{"formula": "Zr2GaC", "sg": "#160", "case": "substitutional indium impurity at the gallium site (In_Ga), on 1 of 7 sublattice sites", "xc": "DFT-PBEsol", "mean density of states in a window of roughly ±0.4 eV centred on EF [states/eV per atom]": 0.447}
{"formula": "Sr4Nb3O10", "sg": "#139", "xc": "DFT-r2SCAN", "mean density of states in a window of roughly ±0.4 eV centred on EF [states/eV per atom]": 0.254}
{"formula": "Sr4BiP2", "sg": "#122", "case": "substitutional tin impurity at the bismuth site (Sn_Bi), 12.5% Sn doping", "xc": "DFT-HSE06", "mean density of states in a window of roughly ±0.4 eV centred on EF [states/eV per atom]": 0.558}
{"formula": "Cu3SbSe4", "sg": "#121", "xc": "r²SCAN+D3(BJ)", "mean density of states in a window of roughly ±0.4 eV centred on EF [states/eV per atom]": 0.317}